{"compound": "WMoTe4", "system": "sheet", "method": "DFT-r2SCAN", "electron affinity [eV]": 3.8}
{"compound": "scheelite-type zirconium silicate", "system": "Li incorporated on the Si sublattice (Li_Si), site fraction 1/4", "method": "DFT-r2SCAN", "lattice constant a [Å]": 4.817, "lattice constant c [Å]": 10.51, "mean distance from the doped site to its 4 nearest neighbours [Å]": 1.896, "change in volume per atom [%]": 3.044}
{"compound": "Cd3Hg2S2Te3", "space_group": "Cm", "system": "(010) surface, 8.8 Å film", "method": "Stillinger-Weber (force field)", "surface energy [J/m²]": 0.6}
{"compound": "InNiPdY(110) slab", "space_group": "F4̄3m", "system": "film thickness 7.0 Å", "method": "r²SCAN+rVV10", "surface energy [J/m²]": 1.4}